DFT results

* Sn3Ba2O8 in C2/m, ε_biax = -1.5% in the (001) plane: HSE lowest zone-center optical phonon frequency (negative if imaginary) 94.94 cm-1
* MoWV2 in Fm-3m, under 6 GPa pressure: PET-MAD-S 1.6 (machine-learned potential) lowest zone-center optical phonon frequency (negative if imaginary) 186.3 cm-1
* SnCuAg in P-6m2: HSE lowest zone-center optical phonon frequency (negative if imaginary) 11.88 cm-1
* HfCu4Zn in F-43m: HISS+SOC lowest zone-center optical phonon frequency (negative if imaginary) 100.7 cm-1
* Al2SrSi2O8 in P-3: MACE-MPA-0 (machine-learned potential) lowest zone-center optical phonon frequency (negative if imaginary) 103.7 cm-1
* SnV2 in I4/mmm: DFT-LDA lowest zone-center optical phonon frequency (negative if imaginary) 178.0 cm-1
* Au6Fr2Se3S in Cm: GGA-PBEsol lowest zone-center optical phonon frequency (negative if imaginary) 14.66 cm-1
* Cu3Ir4 in R3, under 10 GPa pressure: HSE lowest zone-center optical phonon frequency (negative if imaginary) 110.2 cm-1